crystal & space group & system & functional & remark & result & experiment \\
\hline
As$_{2}$S$_{2}$Se & P2$_{1}$/c, monoclinic & two-dimensional (2D) nanosheet, 1L & HSE06+D3 & - & theoretical VBM–CBM gap 3.0 eV & bulk As2S2Se (amorphous): optical gap = 2.1 eV \\
K2LaO6At & Fm-3m & - & PET-MAD-S 1.6 (machine-learned potential) & - & B$_{0}$ 98 GPa & - \\
ScNbB$_{3}$ & Cmcm, orthorhombic & - & PBEsol & - & density of states N(E) averaged over approximately E$_{F}$ ± 0.4 eV 0.290 states/eV per atom & - \\
MgFeAlO$_{4}$ & Imma, orthorhombic & Cl replacing O (Cl$_{O}$) (next to 2 Al, 1 Fe and 1 Mg), 1/16 substitution & r2SCAN & - & substitution energy 3.2 eV & - \\
Co2B & I4/mcm & - & vdW-DF & - & net magnetic moment μ 0.6 μB per atom & saturation moment per atom = 0.507 μB (printed per 3d atom) \\
NaCl-type InAs & - & Cu replacing In (Cu$_{In}$), 1/16 substitution & optPBE-vdW & - & density of states N(E) averaged over approximately E$_{F}$ ± 0.4 eV 0.584 states/eV per atom & - \\
HfTe5 & Cmcm & Na substituting for Hf, 1 in 6 & LDA & doubtful: it includes the strain energy of another functional's geometry & substitution energy 2.7 eV & - \\
LaY4Al2 & R-3m & (10-11) surface, 9.0 Å film & r2SCAN & - & surface formation energy 1.2 J/m2 & - \\